* t-HfO₂:La (P42/nmc) with 6.25% La on the cation sublattice and 1.56% charge-compensating V_O on the O sublattice, clamped to the polar phase's (111) plane at -3% biaxial strain, in its own lowest orientation, one quasi-random Hf30La2O63 cell: LDA (remark: not checked against measurements; the tetragonal cell is distorted, and is tetragonal only on average) shortest pseudocubic lattice parameter 5.031 Å, middle pseudocubic lattice parameter 5.051 Å, largest of the three pseudocubic cell lengths 5.091 Å